Simulation summary

the reaction CH2NH* → CHNH* + H* on Ni-terminated δ-Ni2Si(100) (axes b < a < c)
functional: r²SCAN+rVV10//rev-vdW-DF2
remark: not checked against measurements
reaction energy (each species adsorbed separately): 0.10 eV

thermal ALD of Ru on Ru(0001) from Ru(MeCp)2, then O2, then NH3, doses: 10 Pa for 2 s then 100 Pa for 10 s then 100 Pa for 10 s, with 5 s purges
functional: a mean-field microkinetic model on optB88-vdW//rev-vdW-DF2 (worse than guessing on published processes)
remark: this model missed its lab check; the model has no sink for the precursor's carbon, so any that stays limits growth; self-limited growth, with solid RuO2 favoured
net Ru growth per cycle (300 °C): 1.6 atoms/nm²